Calculated properties

1. GST124 (GeSb₂Te₄) in R3m: r2SCAN+rVV10 E_form -0.09 eV/atom; vs measured: GeSb2Te4 (phase not stated): formation enthalpy -92 kJ/mol, or -0.136 eV/atom
2. Sn₃FeMn₂ in Cmmm: r2SCAN (remark: doubtful) E_form -0.02 eV/atom